Simulation summary

compound & case & functional & remark & reaction energy (from the separated reactants to the separated products) [eV] \\
\hline
bare amorphous HfO2 & reaction [C6H5N]H* + MoO2Cl2 → [C6H5N]MoO2Cl* + HCl at a full inhibitor layer of aniline (bound by aniline → C6H6N* + H*; 1.7 per nm²), less one molecule per cell,, 1.19 nm² cell & rev-vdW-DF2//r2SCAN+rVV10 & not checked against measurements; one patch of a glass that a learned potential made; the reference layer relaxed to a lower form & -0.60 \\